Simulation summary

## SnCuPd2 (P4/mmm)
MS0 results
density of states N(E) averaged over approximately EF ± 0.4 eV: 0.471 states/eV per atom

## SrPd4Si2 (P42/mnm)
DFT (LDA) results
density of states N(E) averaged over approximately EF ± 0.4 eV: 0.464 states/eV per atom